Computed values

an O vacancy with added N near the interface of amorphous Al2O3 on β-Ga2O3(-201), 1.1 Å into the amorphous Al2O3 from interface 1
functional: r²SCAN
remark: one site in one model; one charge is only metastable; the glass itself may hold the carrier; a lower electronic state wasn't relaxed; the same calculation in HSE06 missed its lab check
charge transition level (CTL) +3/+2 with the β-Ga$_{2}$O$_{3}$ VBM set to zero: 0.05 eV